DFT results

compound & space group & system & method & result & observed \\
\hline
orthorhombic RuTaP & Pnma & - & DFT (r2SCAN) & theoretical density 12.42 g/cm3; ΔE vs. competing phases -55 meV per atom; crystal binding energy relative to isolated atoms 6.70 eV/atom; electronic DOS g(E$_{F}$) 0.20 per eV per atom & - \\
cubic TiCaO$_{3}$ & Pm$\bar{3}$m & - & DFT (r2SCAN) & modulus of elasticity in shear 117 GPa; tensile modulus 291 GPa & TiCaO3 (perovskite, Pnma): shear modulus = 104 GPa \\
CaAuAs & P63/mmc & - & DFT (r2SCAN) & total magnetic moment per atom 0.00 μB per atom & - \\
trigonal ZnMgCaAs$_{2}$ & P3m1 & temperature: 900, bands: hse06, doping: 20 & Boltzmann transport at a constant relaxation time (r2SCAN's bands fitted to HSE06's, with spin-orbit coupling) & CRTA Seebeck coefficient α at an n-type carrier density of 10²⁰ cm⁻³ and 900 K -276 μV K⁻¹; n-type conductivity mass at 900 K and a doping level of 10²⁰ cm⁻³ 0.34 m_e; complexity factor (n-type, 10²⁰ carriers/cm³, 900 K) 7.4; doping-optimized n-type power factor at 900 K for a 10 fs scattering time 94.4 μW/(cm K²); peak thermoelectric power factor (PF) for electrons along the most favorable axis at 900 K with a constant relaxation time of 10 fs 131.6 μW/(cm K²); ratio of the maximum n-type power factor along the best axis to the worst-axis power factor at the same carrier concentration and 900 K 6.6 & - \\
orthorhombic BiAg$_{2}$O$_{3}$ & Pnn2 & - & hybrid DFT (HSE06) & total magnetic moment per atom 0.00 μB per atom & - \\
tetragonal ZrGe$_{2}$O$_{6}$ & P4$_{2}$/mnm & temperature: 600 & DFT (r2SCAN) & c-axis lattice thermal conductivity at 600 K from the Boltzmann transport equation with r2SCAN 5.83 W/m-K & - \\
monoclinic Bi$_{8}$Pt$_{3}$Rh & P2/m & - & r2SCAN+rVV10 & total magnetic moment per atom 0.00 μB per atom & - \\
Ti$_{3}$SiC$_{2}$ MAX phase(10$\bar{1}$1) slab & - & - & DFT (r2SCAN) & E$_{surf}$ 2.32 J m-2 & - \\
orthorhombic CuCoY & Imma & - & DFT (r2SCAN) & maximum local moment m$_{max}$ 1.53 μB; net magnetization 0.00 T; Fermi-level spin polarization magnitude 0.00 %; energy gain of the FM state over the most stable alternative spin configuration -11 meV per magnetic atom & - \\
orthorhombic PNF$_{2}$ & Cmc2$_{1}$ & - & the Bethe-Salpeter equation for an X-ray absorption spectrum (on r2SCAN's bands) & P K-edge XANES first-peak cross section (BSE) 0.76 Mb & - \\
Rb3PdO2 & P41212 & - & DFT (r2SCAN) & atomic volume 24.9 Å^3/atom & - \\
defect chalcopyrite CdGa2S4 & I-4 & - & an optimally tuned hybrid (PBE-based) & tuned fraction of short-range exact exchange 29.2 %; spread of the WF selected for tuning 2.51 Å² & - \\
V5P2N & Pbam & - & DFT (r2SCAN) & phonon-limited resistivity at 300 K along the most conductive direction (r2SCAN, with any spin-orbit correction) 88.89 uOhm cm & - \\
tetragonal BeCd$_{3}$S$_{4}$ & I$\bar{4}$2m & - & r2SCAN, for one domain at 0 K & magnitude of the longitudinal piezoelectric coefficient d$_{33}$ along c 0.0 pC/N & - \\
L10-ordered GaMn & - & - & r2SCAN+rVV10 & total magnetic moment per atom 0.00 μB per atom & - \\
DyNi6Si4 & P-6m2 & (0001) surface, no spin & DFT (r2SCAN) & E$_{surf}$ 2.01 J m-2 & - \\